Compound, Space group, System, Theory, Remark, Result
orthorhombic Zr₄In₂AlGa, Cmmm, (2+2) SL, DFT (PBEsol), "doubtful: differences from other cells or methods may come from unequal k-meshes, smearings or other settings", reflectance at 589 nm 45.81 %; refractive index at 589 nm 3.111; extinction coefficient at 589 nm 2.462; refractive index at 193 nm 1.458; extinction coefficient at 193 nm 2.805
orthorhombic ordered Ta₃Al₀.₅Ga₀.₅, Amm2, (1+1) SL, DFT (PBEsol), -, reflectance at 589 nm 53.27 %; refractive index at 589 nm 3.396; refractive index at 193 nm 1.591
Ir2Ni4Al2C, P4/mmm, -, DFT (PBEsol), -, reflectance at 589 nm 57.61 %; refractive index at 589 nm 2.688; extinction coefficient at 589 nm 3.430; refractive index at 193 nm 2.219; extinction coefficient at 193 nm 1.811
Zr4MnFeZn2, Pmma, 2 + 2 superlattice, r2SCAN meta-GGA, -, reflectance at 589 nm 55.27 %; refractive index at 589 nm 3.846; extinction coefficient at 589 nm 3.302; refractive index at 193 nm 1.187; extinction coefficient at 193 nm 2.311
orthorhombic ordered Mg₀.₅Cd₀.₅Te, Pmmm, (3+3) SL, DFT (PBEsol), -, reflectance at 589 nm 39.73 %; refractive index at 589 nm 4.260; extinction coefficient at 589 nm 0.777; refractive index at 193 nm 1.194; extinction coefficient at 193 nm 2.409
triclinic Cd₃Hg₃S₄Se₂, P1, (1+1) SL, DFT (PBEsol), -, reflectance at 589 nm 26.37 %; refractive index at 589 nm 2.959; refractive index at 193 nm 2.067; extinction coefficient at 193 nm 1.469
NiIrGe2, Pmc21, 1 + 1 superlattice, DFT (PBEsol), -, reflectance at 589 nm 48.97 %; refractive index at 589 nm 3.407; extinction coefficient at 589 nm 2.699; refractive index at 193 nm 1.670; extinction coefficient at 193 nm 2.516
tetragonal ZrTa₂N, P4/nmm, -, LAK, -, reflectance at 589 nm 51.39 %; refractive index at 589 nm 2.359; extinction coefficient at 589 nm 2.851; refractive index at 193 nm 2.108; extinction coefficient at 193 nm 2.467